- Si in place of Hf at the 180° domain wall on (010) in polar orthorhombic (Pca21) HfO2, with the tetragonal pattern kept and the polar layers in register, at -2% biaxial strain across the polar axis, charge 0, defect at (0, 0, 0) of the non-polar parent's cell, one defect per 52 Å² of wall: PBEsol on r2SCAN+rVV10 geometries (remark: not checked against measurements; the wall slides freely from some places; the wall is held partway through a step, so it depends on the defects' spacing) defect–domain-wall binding energy (positive = attractive) 0.640 eV
- F-43m BAs host with tellurium incorporated at 1.56% of the arsenic lattice positions (5.7×10²⁰ cm⁻³), periodic array of neutral dopants, at the undoped r2SCAN lattice, no spin-orbit coupling: HSE06 on r2SCAN geometries (remark: this method missed its lab check) rigid-band electron optical effective mass of the undoped host at equal carrier density 0.325 m_e, unscreened free-carrier plasma energy from rigid filling of the undoped host's conduction bands to the same electron concentration 1.56 eV
- non-crystalline In-Zn oxide of metal composition In:Zn = 1:2, O atom (bonded to 1 In and 3 Zn; 2.65 Å from the defect) at an O vacancy holding one H (charge -1; as H on metal; the missing O was bonded to 5 Zn; nearest metals Zn at 1.8 Å, Zn at 1.9 Å, Zn at 2.1 Å, Zn at 2.2 Å and Zn at 2.3 Å): DFT-r2SCAN (remark: such values missed their lab check; a learned potential made the glass; it may ionize in a larger cell; metals trap two of the electrons, and in HSE06 such forms are almost never as stable as charge +1) ¹⁷O quadrupolar coupling constant C_Q 1.93 MHz, EFG asymmetry parameter η 0.54
- CF2 adsorbed on hydroxylated MgO(111), with 13.1 bridging OH per nm², coverage 1.09 per nm², intact: r2SCAN+rVV10 (remark: not checked against measurements; at best metastable, as a reacted form is lower in r2SCAN+rVV10) electronic adsorption energy ΔE_ads, exothermic negative -0.77 eV
- single adsorbed gold atom on (111)-oriented nickel strained 1.5% in biaxial tension: RPBE (remark: not checked against measurements) minimum activation energy for surface diffusion by hopping 0.084 eV
- reaction in which H₂O₂ in water oxidizes the silicon–germanium bond of the SiGe model cluster SiF₃-Ge(SiH₃)₃, 3 further explicit waters, etchant at 1 mol/L, multistep oxidation: ωB97M-V/C-PCM//B3LYP-D4 (remark: this method missed its lab check; the change with temperature is unreliable; ωB97M-V's barriers for Ge and SiGe are far above those from measured etch rates) log10 k (Eyring, per bond, k in s⁻¹, 80 °C, 1 M etchant) 1.3
- tetragonal SrTiO₃(001) with SrO termination, initially bare, after exchange of 2.5 O/nm², each for 2 F, reaction O(surface) + 2 HF(g) → 2 F(surface) + H2O(g), 1.21 nm² cell: RPBE//r2SCAN+rVV10 (remark: not checked against measurements) cumulative average reaction energy up to this coverage, starting from zero -2.46 eV, incremental reaction energy, averaged from 0.8 per nm² up to this coverage -2.39 eV
- gaseous Rh(N(CH3)2)F5: PW6B95-D3(BJ)//ωB97X-D3(BJ) (remark: spin-contaminated) energy of the quartet relative to the doublet 23.3 kJ/mol
- F-43m BAs host with germanium incorporated at 1.56% of the boron lattice positions (5.7×10²⁰ cm⁻³), periodic array of neutral dopants, at the undoped r2SCAN lattice, no spin-orbit coupling: TASK on r2SCAN geometries (remark: the same calculation in HSE06 missed its lab check) calculated ΔEg on doping (host-like band edges) -0.053 eV
- non-crystalline In-Zn oxide of metal composition In:Zn = 1:5, O atom (bonded to 4 Zn; 3.00 Å from the defect) at interstitial H (charge -1; as H on metal; nearest metals Zn at 1.7 Å, Zn at 1.7 Å, Zn at 2.9 Å, Zn at 3.1 Å and Zn at 3.2 Å): DFT-r2SCAN (remark: such values missed their lab check; a learned potential made the glass; usually not the lowest form at this charge) ¹⁷O quadrupolar coupling constant C_Q 2.71 MHz, EFG asymmetry parameter η 0.40
- layered hexagonal (held flat) AlN with Zn on 16.7% of the cation sites and Ti on 16.7% of the cation sites, clamped to the wurtzite phase's (0001) plane at -2% biaxial strain, one quasi-random Al32Zn8Ti8N48 cell: DFT-PBEsol (remark: not checked against measurements) cell length a 3.105 Å, lattice parameter c 4.629 Å
- LaCl3(10-10), reaction La(SCH3)2* + Cl* + CH3SH(g) → La(SCH3)3* + HCl(g) at a top La atom (originally bonded to 8 Cl), 1.96 nm² cell: HSE06-D3(BJ)//r2SCAN+rVV10 (remark: not checked against measurements) ligand-uptake reaction energy 0.31 eV